Formula; Space group; Theory; Remark; Total-energy difference E − E_Pnma [meV/atom]
CaH2; Fm-3m; DFT (PBEsol); -; 46.23
calcium orthosilicate; P6_3mc; DFT (r2SCAN); -; 237.5
nickel monosilicide; Fm-3m; LAK; doubtful: it includes the strain energy of another functional's geometry; 602.1
beta-molybdenum digermanide; -; DFT (PBE); doubtful: it includes the strain energy of another functional's geometry; 20.77
zirconium monosilicide; Cmmm; DFT (PBE); doubtful: it includes the strain energy of another functional's geometry; 383.5
platinum monogermanide; P6_3mc; WC; doubtful: it includes the strain energy of another functional's geometry; 285.3
nickel monogermanide; P6_3/mmc; PET-OMat-S (machine-learned potential); -; 22.71
PtSi; F-43m; DFT (r2SCAN); doubtful: it includes the strain energy of another functional's geometry; 261.4
NaSbO3; Cmcm; BLYP; doubtful: it includes the strain energy of another functional's geometry; 10.75
cinnabar-type mercury monoxide; -; SevenNet-l3i5 (machine-learned potential); doubtful: it includes the strain energy of another functional's geometry; 4.54
rutile TiO2; P42/mnm; PET-OMAD-S (machine-learned potential); -; -33.32
AgTe; P6_3mc; MACE-MPA-0 (machine-learned potential); -; 113.3
titanium monosilicide; F-43m; DFT (PBEsol); -; 1529
stannous selenide; P6_3mc; DFT (LDA); -; 173.5
Mg2SiO4; Pbam; SevenNet-l3i5 (machine-learned potential); -; 167.5
iron monoboride; I4_1/amd; PET-OMat-S (machine-learned potential); -; -8.42